Calculated properties

compound & system & method & remark & coating thickness t (highest atom of the surface before coating to highest atom of the monolayer, H ignored) [angstrom] \\
\hline
bare Ir(111) & ordered monolayer of the alkyne C6H10 (R-C≡CH → RCC* + ½ H2, R = butyl), 5.24 molecules per nm², 1 per cell & rev-vdW-DF2 & this kind of calculation missed its lab check & 7.1 \\